Tb6OsI10 [P-1] by r²SCAN+rVV10 => mean phonon frequency (Tb) 100 cm-1, mean phonon frequency (Os) 141 cm-1, mean phonon frequency (I) 78 cm-1
Sr2CrN3 [P-1, no. 2] by r²SCAN => mean phonon frequency (Sr) 134 cm-1, mean phonon frequency (Cr) 389 cm-1, mean phonon frequency (N) 465 cm-1
β-TaON by r²SCAN => mean phonon frequency (Ta) 185 cm-1, mean phonon frequency (O) 471 cm-1, mean phonon frequency (N) 600 cm-1
TiAuIn [F-43m, no. 216] by r²SCAN => mean phonon frequency (Ti) 206 cm-1, mean phonon frequency (Au) 112 cm-1, mean phonon frequency (In) 136 cm-1
RbVP2S7 [C2, no. 5] by r²SCAN+rVV10 => mean phonon frequency (Rb) 58 cm-1, mean phonon frequency (V) 207 cm-1, mean phonon frequency (P) 399 cm-1, mean phonon frequency (S) 246 cm-1
BaErAgS3 [C2/m, no. 12] by r²SCAN => mean phonon frequency (Ag) 59 cm-1, mean phonon frequency (Ba) 94 cm-1, mean phonon frequency (Er) 99 cm-1, mean phonon frequency (S) 217 cm-1
NaSi2N3 [Cmc2_1, no. 36] by r²SCAN => mean phonon frequency (Na) 221 cm-1, mean phonon frequency (Si) 537 cm-1, mean phonon frequency (N) 643 cm-1
CaCu3O4 [Cmmm] by r²SCAN => mean phonon frequency (Ca) 195 cm-1, mean phonon frequency (Cu) 218 cm-1, mean phonon frequency (O) 391 cm-1
Ba3NiSn2O9 [P-3m1] by r²SCAN+U => mean phonon frequency 267 cm-1, Debye temperature of the mean phonon frequency 513 K, widest phonon gap 10 cm-1, zero point energy 49.7 meV/atom, isochoric specific heat at 298 K 0.374 J/(g K)
GaCrSnO6 [P4_2nm, no. 102] by r²SCAN+U => mean phonon frequency 387 cm-1, Debye temperature of the mean phonon frequency 743 K, widest phonon gap 12 cm-1, zero point energy 72.1 meV/atom, isochoric specific heat at 298 K 0.492 J/(g K)
KPrTe4 [P4/nbm] by r²SCAN+rVV10 => mean phonon frequency (K) 106 cm-1, mean phonon frequency (Pr) 106 cm-1, mean phonon frequency (Te) 94 cm-1
CuNiGaF6 [P-31c, no. 163] by r²SCAN+U => mean phonon frequency 268 cm-1, Debye temperature of the mean phonon frequency 515 K, widest phonon gap 11 cm-1, zero point energy 49.9 meV/atom, isochoric specific heat at 298 K 0.624 J/(g K)
NaBaBO3 [C2/m] by r²SCAN => mean phonon frequency (Na) 199 cm-1, mean phonon frequency (Ba) 106 cm-1, mean phonon frequency (B) 894 cm-1, mean phonon frequency (O) 429 cm-1
In3AsTe3 [Cm, no. 8] by r²SCAN+rVV10 => mean phonon frequency 116 cm-1, Debye temperature of the mean phonon frequency 222 K, widest phonon gap 13 cm-1, zero point energy 21.5 meV/atom, isochoric specific heat at 298 K 0.211 J/(g K)
Bi2Te3 [P-3m1, no. 164] by r²SCAN+rVV10 => mean phonon frequency (Bi) 69 cm-1, mean phonon frequency (Te) 89 cm-1
C2H6N4O [P2_1/c, no. 14] by r²SCAN+rVV10 => mean phonon frequency (C) 918 cm-1, mean phonon frequency (H) 1728 cm-1, mean phonon frequency (O) 474 cm-1, mean phonon frequency (N) 619 cm-1
YPd2Ga [Pnma] by r²SCAN => mean phonon frequency (Y) 122 cm-1, mean phonon frequency (Pd) 117 cm-1, mean phonon frequency (Ga) 173 cm-1
BiAsS3 [Pnma, no. 62] by r²SCAN+rVV10 => mean phonon frequency (Bi) 73 cm-1, mean phonon frequency (As) 134 cm-1, mean phonon frequency (S) 209 cm-1
FeAl2B2 [P4/mbm, no. 127] by r²SCAN => mean phonon frequency (Fe) 242 cm-1, mean phonon frequency (Al) 318 cm-1, mean phonon frequency (B) 585 cm-1
BiGa2RuO8 [Cmmm, no. 65] by r²SCAN => mean phonon frequency (Bi) 151 cm-1, mean phonon frequency (Ga) 212 cm-1, mean phonon frequency (Ru) 284 cm-1, mean phonon frequency (O) 453 cm-1
ordered NiGe0.75Si0.25 [P2_1/m, no. 11] by r²SCAN => mean phonon frequency (Ni) 196 cm-1, mean phonon frequency (Ge) 182 cm-1, mean phonon frequency (Si) 296 cm-1
avogadrite (KBF4) [Pnma] by r²SCAN => mean phonon frequency (K) 120 cm-1, mean phonon frequency (B) 911 cm-1, mean phonon frequency (F) 342 cm-1
Ba3CaRhO6 [R-3c] by r²SCAN => mean phonon frequency 265 cm-1, Debye temperature of the mean phonon frequency 508 K, widest phonon gap 16 cm-1, zero point energy 49.2 meV/atom, isochoric specific heat at 298 K 0.360 J/(g K)
MgCdTe2 [Amm2] by r²SCAN+rVV10 => mean phonon frequency (Mg) 224 cm-1, mean phonon frequency (Cd) 94 cm-1, mean phonon frequency (Te) 96 cm-1
BiRuO4 [C2/c, no. 15] by r²SCAN => mean phonon frequency (Bi) 102 cm-1, mean phonon frequency (Ru) 250 cm-1, mean phonon frequency (O) 418 cm-1
W3MoSe4S4 [P-6m2] by r²SCAN+rVV10 => mean phonon frequency (W) 171 cm-1, mean phonon frequency (Mo) 244 cm-1, mean phonon frequency (Se) 201 cm-1, mean phonon frequency (S) 329 cm-1
BaSr3O4 [Cmmm] by r²SCAN => mean phonon frequency (Ba) 108 cm-1, mean phonon frequency (Sr) 136 cm-1, mean phonon frequency (O) 278 cm-1
beta-Nb2C by r²SCAN => mean phonon frequency (Nb) 200 cm-1, mean phonon frequency (C) 593 cm-1
Sc2Co3Si [P6_3/mmc, no. 194] by r²SCAN => mean phonon frequency (Sc) 203 cm-1, mean phonon frequency (Co) 193 cm-1, mean phonon frequency (Si) 285 cm-1
Cs2NpBr6 [Fm-3m, no. 225] by r²SCAN+rVV10 => mean phonon frequency (Cs) 47 cm-1, mean phonon frequency (Np) 108 cm-1, mean phonon frequency (Br) 94 cm-1
TaNSe [R-3m, no. 166] by r²SCAN+rVV10 => mean phonon frequency (Ta) 159 cm-1, mean phonon frequency (N) 557 cm-1, mean phonon frequency (Se) 172 cm-1
Ba2Nb5O9 [P4/mmm, no. 123] by r²SCAN => mean phonon frequency (Ba) 101 cm-1, mean phonon frequency (Nb) 227 cm-1, mean phonon frequency (O) 412 cm-1